Calculations on a germanium–titanium defect pair (Ge_Si–Ti_Si) in 4H-SiC with HSE06 yield a pair binding energy for Fermi level at the valence band maximum (> 0 is attractive) of -0.02 eV, a pair binding energy for Fermi level in the middle of the gap (> 0 is attractive) of -0.02 eV, a pair binding energy for Fermi level at the conduction band minimum (> 0 is attractive) of -0.04 eV and a pair binding energy for neutral defects (> 0 is attractive) of -0.02 eV.
Calculations on a sulfur–nitrogen defect pair (S_O–N_i) in monoclinic HfO2 (P21/c, monoclinic) with r2SCAN (remark: S_O–N_i(+8) may not be converged; S_O–N_i can rearrange into a lower defect; the host may rearrange around S_O(+6); S_O(+6) may not be converged; N_i can rearrange into a lower defect; a level of S_O–N_i may be missing) yield a pair binding energy for S_O[6+] + N_i[2+] -> (S_O-N_i)[8+] (> 0 is attractive) of -1.77 eV.
With HSE06, we obtain for a magnesium–nitrogen defect pair (Mg_Zr–N_O) in monoclinic ZrO2 (remark: the host may rearrange around N_O(+3)) a pair binding energy for Mg_Zr[0] + N_O[3+] -> (Mg_Zr-N_O)[3+] (> 0 is attractive) of 3.42 eV and a pair binding energy for Mg_Zr[2-] + N_O[3+] -> (Mg_Zr-N_O)[+] (> 0 is attractive) of 2.58 eV.
With HSE06, we obtain for a nitrogen–vacancy defect pair (N_O–V_O) in α-Al2O3 (remark: N_O(+4) may not be converged) a pair binding energy for Fermi level at the valence band maximum (> 0 is attractive) of -1.37 eV.
Calculations on a carbon–hafnium defect pair (C_O–Hf_Ga) in beta-Ga2O3 with PBE0 (remark: the host may rearrange around C_O–Hf_Ga(+3); the host may rearrange around C_O(+2)) yield a pair binding energy for C_O[2+] + Hf_Ga[+] -> (C_O-Hf_Ga)[3+] (> 0 is attractive) of -1.21 eV.
With PBE0, we obtain for a sulfur–vacancy defect pair (S_O–V_Si) in low quartz (SiO2) (remark: the host may rearrange around v_Si(-2)) a pair binding energy for S_O[0] + V_Si[2-] -> (S_O-V_Si)[2-] (> 0 is attractive) of 4.42 eV.
Calculations on a fluorine–magnesium defect pair (F_O–Mg_Hf) in monoclinic ordered Hf0.5Zr0.5O2 (Pc, monoclinic) (an ordered alloy) with HSE06 (remark: the host may rearrange around F_O–Mg_Hf(+1); the host may rearrange around Mg_Hf(+1); a lower state of Mg_Hf(+1) may be missing) yield a pair binding energy for Fermi level at the host's own trapped hole's level (> 0 is attractive) of 0.84 eV.